Computed values

| compound | symmetry | case | method | remark | result |
|---|---|---|---|---|---|
| Ba₂O₆SnZr | Fm-3m, No. 225 | Nb_Sn defect, 1 in 4 | r2SCAN | - | M_tot per cell 1 Bohr magnetons |
| Mg₄N₄Zr | P-43m, No. 215 | Cu_Mg defect (site 2 of 2), 1 in 16 | B3LYP | doubtful | M_tot per cell 0.250 Bohr magnetons; highest spin magnetic moment among all atomic sites 0.039 Bohr magnetons |
| CdMgO₃Zn | P-3m1, No. 164 | neutral V_Mg defect, 48-atom cell | revTPSS | - | M_tot per cell 1.983 Bohr magnetons; highest spin magnetic moment among all atomic sites 0.197 Bohr magnetons |
| ZnCo2S4 | Fd-3m | neutral F interstitial, 28-atom cell | HSE06 | - | M_tot per cell 1 Bohr magnetons; highest spin magnetic moment among all atomic sites 0.917 Bohr magnetons |
| Cr₂GeSiTe₆ | R3, No. 146 | Sn_Cr defect (site 1 of 2), 1 in 6 | LDA | doubtful: the moment doesn't fit the electron count, so bands are partly filled on this k-mesh | M_tot per cell 14.21 Bohr magnetons; highest spin magnetic moment among all atomic sites 2.837 Bohr magnetons |
| CdMg₂O₂S₂Zn | Pm, No. 6 | N_O defect (next to 2 Mg), 25% N | r2SCAN | - | M_tot per cell 1 Bohr magnetons |
| CdS₂Se₂Zn₃ | P3m1, No. 156 | neutral V_Cd defect, 32-atom cell | LDA | doubtful | M_tot per cell 0.131 Bohr magnetons; highest spin magnetic moment among all atomic sites 0.023 Bohr magnetons |
| MgNbO₆Ta | P-42₁m, No. 113 | neutral Mg_Ta defect, 36-atom cell | PBE | doubtful | M_tot per cell 0.000 Bohr magnetons; highest spin magnetic moment among all atomic sites 0.000 Bohr magnetons |
| Al₃As₄Ga | R3m, No. 160 | Cd_Al defect (site 3 of 3), 1 in 12 | LDA | doubtful | M_tot per cell 0.383 Bohr magnetons; highest spin magnetic moment among all atomic sites 0.037 Bohr magnetons |
| francisite (BiClCu₃O₈Se₂) | - | neutral V_Cu defect (site 1 of 2), 30-atom cell | PBE+D3(BJ) | doubtful: the moment doesn't fit the electron count, so bands are partly filled on this k-mesh | M_tot per cell 1.644 Bohr magnetons; highest spin magnetic moment among all atomic sites 0.391 Bohr magnetons |
| AlGa₅Sb₆ | P3m1, No. 156 | neutral Alᵢ defect, 36-atom cell | LDA | doubtful | M_tot per cell 0.000 Bohr magnetons; highest spin magnetic moment among all atomic sites 0.000 Bohr magnetons |
| MnOsTi₂ | Fm-3m, No. 225 | Zn_Mn defect, 1 in 8 | r²SCAN+rVV10 | doubtful | M_tot per cell 3.498 Bohr magnetons |
| Li₂NbO₆Ta | R3, No. 146 | Hf_Ta defect, 1 in 4 | LDA | - | M_tot per cell 0.999 Bohr magnetons; highest spin magnetic moment among all atomic sites 0.090 Bohr magnetons |
| Pt4SSe7 | - | Sb substituting for Pt (site 1 of 3) in a sheet, 1 in 8 | PBEsol | doubtful | M_tot per cell 0.406 Bohr magnetons; highest spin magnetic moment among all atomic sites 0.041 Bohr magnetons |
| GaIn₃S₂Se₂ | P3m1, No. 156 | Sn_In defect (next to 1 In and 3 S), 1 in 12 | r²SCAN+D3(BJ) | doubtful: the moment doesn't fit the electron count, so bands are partly filled on this k-mesh | M_tot per cell 0.777 Bohr magnetons; highest spin magnetic moment among all atomic sites 0.113 Bohr magnetons |
| GeHf₂O₆ | C222, No. 21 | N_O defect (next to 2 Hf), 16.7% N | revTPSS | - | M_tot per cell 1 Bohr magnetons; highest spin magnetic moment among all atomic sites 0.541 Bohr magnetons |